First-principles data

According to vdW-DF-cx, the neutral point defect Vac$_\text{In}$ in monoclinic YSc$_2$InN$_4$ [C2/m, no. 12] (32-atom simulation cell, with respect to the elemental phases) (remark: doubtful: it includes the strain energy of another functional's geometry) has a formation energy of 4.70 eV.
At the DFT (r2SCAN) level, B substituting for N in W2AlN [P63/mmc] (1 in 8) (remark: doubtful: it includes the strain energy of another functional's geometry) shows a substitution energy of 0.50 eV.
According to DFT (PBEsol), monoclinic Mn$_2$CrO$_4$ [C2/c, no. 15] has a largest spin moment on one atom of 4.102 μB.
According to mBJ, Fe substituting for In in Al3InN4 [P-43m] (1 in 4) has a net spin moment of the cell of 5 μB and a largest spin moment on one atom of 3.883 μB.
At the PET-MAD-S 1.6 (machine-learned potential) level, the point defect Ge$_\text{Si}$ (next to 4 Ni and 5 Pd) in monoclinic PdNiSi [Cm, no. 8] (1 in every 9 substituted) shows a substitution energy of 0.81 eV.
According to SevenNet-0 (machine-learned potential), the point defect N$_\text{O}$ (next to 2 Ge and 1 Si) in orthorhombic GeSiO$_4$ [Cmmm, no. 65] (1 in every 16 substituted) has a substitution energy of 4.77 eV.
According to DFT (PBE), the (110) surface of fcc Ca [Fm-3m] (17.4 Å film) has a surface energy of 0.54 J/m2.
At the r2SCAN+rVV10 level, monoclinic MoReS$_4$ [Pm, no. 6] (remark: doubtful: it includes the strain energy of another functional's geometry) shows a formation energy of -0.73 eV/atom.
At the SevenNet-0+D3(BJ) (machine-learned potential) level, monoclinic CuAg$_3$In$_4$S$_8$ [Pm, no. 6] shows a formation energy of -0.45 eV/atom.
At the PBE+D3(BJ) level, the point defect As$_\text{S}$ (site 3 of 3) in trigonal Sn$_2$S$_3$Se [P3m1, no. 156] (1 in every 12 substituted) shows a lattice constant a of 3.753 Å, a lattice constant c of 11.23 Å, a mean distance from the doped site to its 3 nearest neighbours of 2.698 Å and a change in volume per atom of -2.031 %.
At the PBE+D2 level, monoclinic In$_2$Ga$_3$As$_3$Sb$_2$ [Cm, no. 8] (remark: doubtful: it includes the strain energy of another functional's geometry) shows a formation energy of -0.07 eV/atom.
According to DFT (PBEsol), the neutral point defect In$_\text{Sc}$ (site 3 of 3) in monoclinic Sc$_6$InN$_7$ [C2/m, no. 12] (28 atoms per supercell) has a mean outward shift of the defect site's first shell of neighbours of 0.062 Å and a largest shift of a host atom of 0.069 Å.
At the DFT (PBEsol) level, the (11-20) surface of GaAlSb2 [P3m1] (11.0 Å film) shows an ionization energy of 4.89 eV.
According to DFT (PBE), the (010) face of monoclinic BaPSe$_3$ [P2$_1$/c, no. 14] (12.2 Å thick layer) has a surface energy of 0.38 J/m2.
At the PET-MAD-S 1.6+D3(BJ) (machine-learned potential) level, monoclinic Bi$_2$Sb$_2$Se$_3$Te$_3$ [C2/m, no. 12] shows a formation energy of -0.29 eV/atom.
At the r2SCAN+D3(BJ)-ATM level, a two-dimensional (2D) nanosheet of monoclinic WSSe [Pm, no. 6] (number of layers: 2) (remark: doubtful) shows an electron affinity of 3.83 eV.